Simulation summary

TiGe<sub>16</sub>Si<sub>15</sub>S<sub>48</sub> (space group P1, no. 1), gap: HSE06, wavelength: 589, thickness: 500 | r2SCAN+D4 with independent particles and HSE06's gap | spread in the absorption edge across light polarizations: 0.30 eV | α(589 nm): 0.00 per μm | theoretical maximum solar cell efficiency for a film 500 nm thick: 11.3 % | high-frequency dielectric constant ε<sub>∞</sub> in the independent-particle approximation: 6.07
SrZnO2 (space group Pnma), gap: HSE06, wavelength: 589, thickness: 500 | r2SCAN with independent particles and HSE06's gap | spread in the absorption edge across light polarizations: 0.27 eV | α(589 nm): 0.00 per μm | theoretical maximum solar cell efficiency for a film 500 nm thick: 0.1 % | high-frequency dielectric constant ε<sub>∞</sub> in the independent-particle approximation: 3.60 | V-number: 30.8
BaCuScS<sub>3</sub> (space group Cmcm, no. 63), gap: HSE06, wavelength: 589, thickness: 500 | r2SCAN with independent particles and HSE06's gap | spread in the absorption edge across light polarizations: 0.61 eV | α(589 nm): 0.09 per μm | theoretical maximum solar cell efficiency for a film 500 nm thick: 11.3 % | high-frequency dielectric constant ε<sub>∞</sub> in the independent-particle approximation: 6.46
BaHfN2 (space group P4/nmm), gap: HSE06, wavelength: 589, thickness: 500 | r2SCAN+rVV10 with independent particles and HSE06's gap | spread in the absorption edge across light polarizations: 0.50 eV | α(589 nm): 0.00 per μm | theoretical maximum solar cell efficiency for a film 500 nm thick: 16.0 % | high-frequency dielectric constant ε<sub>∞</sub> in the independent-particle approximation: 6.26
zirconium pyrophosphate (ZrP<sub>2</sub>O<sub>7</sub>) (space group Pnnm, no. 58), gap: HSE06, wavelength: 589, thickness: 500 | r2SCAN with independent particles and HSE06's gap | spread in the absorption edge across light polarizations: 0.08 eV | α(589 nm): 0.00 per μm | theoretical maximum solar cell efficiency for a film 500 nm thick: 0.0 % | high-frequency dielectric constant ε<sub>∞</sub> in the independent-particle approximation: 2.54 | V-number: 48.6
Ba3Mo2O9 (space group R-3c), gap: HSE06, wavelength: 589, thickness: 500 | r2SCAN with independent particles and HSE06's gap | spread in the absorption edge across light polarizations: 0.07 eV | α(589 nm): 0.00 per μm | theoretical maximum solar cell efficiency for a film 500 nm thick: 0.0 % | high-frequency dielectric constant ε<sub>∞</sub> in the independent-particle approximation: 4.39 | V-number: 27.6
trechmannite (AgAsS<sub>2</sub>), gap: HSE06, wavelength: 589, thickness: 500 | r2SCAN+rVV10 with independent particles and HSE06's gap | spread in the absorption edge across light polarizations: 0.02 eV | α(589 nm): 0.00 per μm | theoretical maximum solar cell efficiency for a film 500 nm thick: 13.0 % | high-frequency dielectric constant ε<sub>∞</sub> in the independent-particle approximation: 8.11
ScSbTe3 (space group R3m), gap: HSE06, wavelength: 589, thickness: 500 | r2SCAN with independent particles and HSE06's gap | spread in the absorption edge across light polarizations: 0.00 eV | α(589 nm): 47.49 per μm | theoretical maximum solar cell efficiency for a film 500 nm thick: 28.4 % | high-frequency dielectric constant ε<sub>∞</sub> in the independent-particle approximation: 17.99
Be<sub>2</sub>Si<sub>2</sub>AsP<sub>3</sub> (space group C2, no. 5), gap: HSE06, wavelength: 589, thickness: 500 | r2SCAN with independent particles and HSE06's gap | spread in the absorption edge across light polarizations: 0.12 eV | α(589 nm): 0.03 per μm | theoretical maximum solar cell efficiency for a film 500 nm thick: 3.1 % | high-frequency dielectric constant ε<sub>∞</sub> in the independent-particle approximation: 8.70
potassium metatitanate (K<sub>2</sub>TiO<sub>3</sub>) (space group Cmcm, no. 63), gap: HSE06, wavelength: 589, thickness: 500 | r2SCAN with independent particles and HSE06's gap | spread in the absorption edge across light polarizations: 0.92 eV | α(589 nm): 0.00 per μm | theoretical maximum solar cell efficiency for a film 500 nm thick: 0.0 % | high-frequency dielectric constant ε<sub>∞</sub> in the independent-particle approximation: 3.18 | V-number: 36.3
Ga<sub>2</sub>MoO<sub>6</sub> (space group P4<sub>2</sub>/mnm, no. 136), gap: HSE06, wavelength: 589, thickness: 500 | r2SCAN with independent particles and HSE06's gap | spread in the absorption edge across light polarizations: 0.34 eV | α(589 nm): 0.00 per μm | theoretical maximum solar cell efficiency for a film 500 nm thick: 4.8 % | high-frequency dielectric constant ε<sub>∞</sub> in the independent-particle approximation: 5.76
cesium tetrafluoromanganate(II) (Cs<sub>2</sub>MnF<sub>4</sub>) (space group I4/mmm, no. 139), gap: HSE06, wavelength: 589, thickness: 500 | r2SCAN+U with independent particles and HSE06's gap | spread in the absorption edge across light polarizations: 0.10 eV | α(589 nm): 0.00 per μm | theoretical maximum solar cell efficiency for a film 500 nm thick: 0.0 % | high-frequency dielectric constant ε<sub>∞</sub> in the independent-particle approximation: 2.40 | V-number: 72.5
BiAlTe (space group Pnma, no. 62), gap: HSE06, wavelength: 589, thickness: 500 | r2SCAN+rVV10 with independent particles and HSE06's gap | spread in the absorption edge across light polarizations: 0.34 eV | α(589 nm): 13.82 per μm | theoretical maximum solar cell efficiency for a film 500 nm thick: 28.0 % | high-frequency dielectric constant ε<sub>∞</sub> in the independent-particle approximation: 11.70